At the DFT-HSE06 level, the (001) facet of MoNb2W8 (space group C2/m) (13.7 Å thick film) shows a work function of 3.87 eV.